Computed values

| compound | case | functional | remark | result |
|---|---|---|---|---|
| anion-substituted t-phase HfO2 (P42/nmc) with 3.12% N and 3.12% H on anion sites | σ = 0, Hf32O60N2H2 supercell | r2SCAN+rVV10 | this method missed its lab check; linear only in small fields; functionals disagree widely | average clamped static dielectric constant 82.3; smallest principal static relative permittivity, strain-clamped 18.2; intermediate principal static dielectric constant at constant strain 90.7; maximum principal static dielectric constant, strain-clamped 137.8 |
| Sr-doped monoclinic HfO2 (P21/c) with 3.12% of cation sites doped, charge-compensating O vacancies on 1.56% of O sites and uncompensated O vacancies on a further 3.12% | fully relaxed Hf31SrO61 supercell, one special quasi-random structure | r2SCAN+rVV10 | not checked against measurements | average clamped static dielectric constant 17.7; one third of the trace of the optical dielectric tensor 4.98; smallest principal static relative permittivity, strain-clamped 14.6; intermediate principal static dielectric constant at constant strain 18.5; maximum principal static dielectric constant, strain-clamped 19.9 |